DFT results

Formula; System; Theory; Remark; Energy of solution per In ion, bixbyite In2O3 taken up, monoclinic HfO2 given off [eV per In]
polar o-phase (Pca21) Hf0.5Zr0.5O2 (001) film with 6 layers of metal ions and vacuum on both sides; polar axis c, Hf and Zr in alternate planes, 1×2 cell, with 2 × (OH⁻ added on the positive face and H⁺ added on the negative face), doped with 2 In for Hf and 1 O vacancy per 53 Å² cell, dopants in the middle layers; r²SCAN on r²SCAN+rVV10 geometries; "not checked against measurements; includes a rearrangement of a face"; 0.203